Calculated properties

Compound  Space group  System  Functional  Remark  Result
Sc2S  P-3m1, #164  -  DFT-PBEsol  -  near-Fermi-level density of states (DOS, window half-width ≈ 0.2 eV) 0.953 states/eV per atom; average Fermi velocity 2.222 10⁵ m/s
AgBC4PN3  R3m, #160  -  DFT (r2SCAN)  -  me* 3.14 mₑ
TiWPtAl3  Amm2  -3% uniaxial strain along [010], other dimensions held  HISS  -  near-Fermi-level density of states (DOS, window half-width ≈ 0.2 eV) 0.185 states/eV per atom; ΔE vs. the undeformed cell 11.51 meV/atom; uniaxial stress (tension positive) -8.752 GPa
BaCdOPo  P63mc, #186  +1.5% (10-10) biaxial strain  r2SCAN+D3(BJ)-ATM  doubtful  mean high-frequency relative permittivity 6.436; directionally averaged long-wavelength refractive index 2.537
Cd2MgBeS2Se2  Pm, #6  -  optB88-vdW  -  me* 0.19 mₑ
Sc2TiGa  P4/mmm, #123  -  SevenNet-l3i5 (machine-learned potential)  -  elastic tensor component C44 20.41 GPa; Poisson's ratio (Hill) 0.388; polycrystalline P-wave velocity 4.699 km/s; polycrystalline shear wave velocity 2.014 km/s; Debye temperature ΘD from the average sound velocity 250.3 K
IrAl2  Immm, #71  -  DFT (r2SCAN)  doubtful: it includes the strain energy of another functional's geometry  enthalpy of formation -0.85 eV/atom
ZrHfTiO  Immm, #71  -  DFT-PBEsol  -  mean atomic volume 15.6 Å³ per atom